Computed values

Calculations on Lu on Hf's site next to Lu on Hf's site in monoclinic HfO2 (P21/c) (charge -1, spin 1/2, about C1 symmetry, nucleus: Hf with 7 O at 2.05 to 2.21 Å, 2.1 Å from the atom with the most spin) with HSE06 (remark: this charge is never the stable one; the isotropic part lacks core polarization) yield a principal component of A(¹⁷⁷Hf) with the smallest absolute value of -19.8 MHz, an intermediate-magnitude principal value of the ¹⁷⁷Hf hyperfine tensor of -21.0 MHz and a largest-magnitude principal value of the ¹⁷⁷Hf hyperfine tensor of -22.8 MHz.
Calculations on a substitutional phosphorus impurity at the silicon site neighboring the oxygen vacancy in hafnon (hafnium(IV) silicate) (charge 0, spin 1/2, about Cs symmetry, nucleus: Hf with 7 O at 2.11 to 2.26 Å, with the most spin) with HSE06 (remark: hardly checked against measurements for such a metal; this charge is never the stable one; the orbital term is left out, and may be large; the isotropic part lacks core polarization) yield a principal component of A(¹⁷⁷Hf) with the smallest absolute value of 70.7 MHz, an intermediate-magnitude principal value of the ¹⁷⁷Hf hyperfine tensor of 86.4 MHz and a largest-magnitude principal value of the ¹⁷⁷Hf hyperfine tensor of 111 MHz.
Calculations on a substitutional iron impurity at the hafnium site in HfZrO4 (hafnium zirconate) (Pc, No. 7) (polar orthorhombic phase, Hf and Zr in alternate (001) planes, charge +1, spin 5/2, about C1 symmetry, nucleus: Hf with 7 O at 2.02 to 2.29 Å, 4.07 Å from the atom with the most spin) with HSE06 (remark: hardly checked against measurements for such a metal; a lower, rearranged state exists; the isotropic part lacks core polarization) yield a principal component of A(¹⁷⁷Hf) with the smallest absolute value of -2.63 MHz, an intermediate-magnitude principal value of the ¹⁷⁷Hf hyperfine tensor of -2.80 MHz and a largest-magnitude principal value of the ¹⁷⁷Hf hyperfine tensor of -2.83 MHz.
Calculations on a substitutional carbon impurity at the silicon site neighboring a substitutional hafnium impurity at the silicon site in beta-trisilicon tetranitride (P6_3/m, No. 176) (charge -3, spin 1/2, about C1 symmetry, nucleus: Hf with 5 N at 2.03 to 2.32 Å, part of the defect, 3.17 Å from the atom with the most spin) with HSE06 (remark: the isotropic part lacks core polarization) yield a principal component of A(¹⁷⁷Hf) with the smallest absolute value of -7.24 MHz, an intermediate-magnitude principal value of the ¹⁷⁷Hf hyperfine tensor of 9.76 MHz and a largest-magnitude principal value of the ¹⁷⁷Hf hyperfine tensor of -10.1 MHz.
Calculations on a substitutional hafnium impurity at the aluminum site neighboring a substitutional yttrium impurity at the aluminum site in α-aluminum(III) oxide (R-3c, No. 167) (charge 0, spin 1/2, about C3 symmetry, nucleus: Hf with 6 O at 2.04 to 2.14 Å, part of the defect and with the most spin) with HSE06 (remark: hardly checked against measurements for such a metal; the orbital term is left out, and may be large; the isotropic part lacks core polarization) yield a principal component of A(¹⁷⁷Hf) with the smallest absolute value of 25.0 MHz, an intermediate-magnitude principal value of the ¹⁷⁷Hf hyperfine tensor of 25.0 MHz and a largest-magnitude principal value of the ¹⁷⁷Hf hyperfine tensor of 49.6 MHz.